DFT results

Al₈SbAs₇ in F-43m, hafnium substitutional on aluminum (Hf_Al), ordered-alloy host, Wyckoff position 16e, coordinated by 4 As atoms (mean bond length 2.48 Å)
functional: HSE06
closest hafnium–arsenic distance, charge state +1: 2.59 angstrom
Hf displacement from the ideal lattice site, charge state +1: 0.05 angstrom
closest hafnium–arsenic distance, charge state 0: 2.61 angstrom
Hf displacement from the ideal lattice site, charge state 0: 0.05 angstrom